* CrRu2 in C2/m: PET-OMat-S (machine-learned potential) lowest zone-center optical phonon frequency (negative if imaginary) 117.2 cm⁻¹
* Sc₃Zn₂In in P4/mmm: DFT-PBEsol lowest zone-center optical phonon frequency (negative if imaginary) 87.69 cm⁻¹
* Ag2AlGaTe4 in Pc: PET-OMat-S (machine-learned potential) lowest zone-center optical phonon frequency (negative if imaginary) 27.56 cm⁻¹
* Rh₈Cu in I4/mmm: DFT-PBEsol lowest zone-center optical phonon frequency (negative if imaginary) 140.6 cm⁻¹